r2SCAN shifted to the HSE06 gap gives barium cadmium niobate (P-3m1) a refractive index for 589 nm light polarised normal to the c axis of 2.16 and a n_c(589 nm) of 2.14.

r2SCAN+rVV10 shifted to the HSE06 gap predicts that Bi4SeS5 (C2/m) has a refractive index n along [010] at λ = 589 nm of 4.55, a refractive index at 589 nm at 36° to the c axis of 4.18 and an index of refraction at 20° to the a-axis for a wavelength of 589 nm of 4.56.

r2SCAN+U shifted to the HSE06 gap gives manganese titanate (C2/m) a refractive index at 589 nm at 29° to the c axis of 2.18, a n (λ = 589 nm, E at 12° to b) of 2.18 and an index of refraction at 19° to the a-axis for a wavelength of 589 nm of 2.24.

r2SCAN+rVV10 shifted to the HSE06 gap gives AuSnF6 (P-1) a n (λ = 589 nm, E at 57° to b) of 1.57, an index of refraction at 27° to the a-axis for a wavelength of 589 nm of 1.67 and a refractive index at 589 nm at 13° to the c axis of 1.69.

r2SCAN+rVV10 shifted to the HSE06 gap predicts that indium sulfide bromide (P3m1) has a refractive index for 589 nm light polarised normal to the c axis of 2.41 and a n_c(589 nm) of 2.32.

r2SCAN+rVV10 shifted to the HSE06 gap predicts that Rb4SeS (P4/mmm) has a refractive index for 589 nm light polarised normal to the c axis of 1.88 and a n_c(589 nm) of 1.89.

r2SCAN shifted to the HSE06 gap predicts that K4U3TiN8 (C2) has a refractive index n for 589 nm light polarised normal to (001) of 2.15, a refractive index n along [010] at λ = 589 nm of 2.65 and an a-axis refractive index at 589 nm of 2.80.

r2SCAN shifted to the HSE06 gap gives Sr2ZnMnO2S2 (P3m1) a refractive index for 589 nm light polarised normal to the c axis of 2.18 and a n_c(589 nm) of 2.03.